Simulation summary

With r²SCAN, we obtain for orthorhombic SrIrIn2Ga2 [Pmma] a formation energy of -0.6 eV per atom.
With r²SCAN, we obtain for monoclinic Cu2NiS3 [Cc] a formation energy of -0.3 eV per atom.
Calculations on tetragonal ZrSnTe [I4/mmm] with r²SCAN yield a formation energy of -0.7 eV per atom.
With r²SCAN+rVV10, we obtain for rhombohedral CsNaGa2Cl8 [R-3] a formation energy of -1.8 eV per atom.
Calculations on monoclinic Sr2Cu2HfSe5 [C2/m] with r²SCAN yield a formation energy of -1.5 eV per atom.
Calculations on hexagonal CaHfCu4Al2 [P-6m2] with r²SCAN yield a formation energy of -0.3 eV per atom.
Experimentally, RhF3 (R-3c) has a formation enthalpy of -143.6 kcal/mol (298 K). Calculations on orthorhombic rhodium trifluoride [Cmc2_1] with r²SCAN yield a formation energy of -1.7 eV per atom.
With r²SCAN, we obtain for monoclinic CaNi2Sn3 [C2/m] a formation energy of -0.3 eV per atom.
Calculations on BaNiFeF7 [Cc] with r²SCAN+U yield a formation energy of -3.0 eV per atom.
Calculations on tetragonal Mg2RhAu [P4/mmm] with r²SCAN yield a formation energy of -0.6 eV per atom.
Calculations on monoclinic Ba2AgZn2 [C2/m] with r²SCAN yield a formation energy of -0.2 eV per atom.
With r²SCAN, we obtain for Cr5Rh6Cu [Immm] a formation energy of -0.1 eV per atom.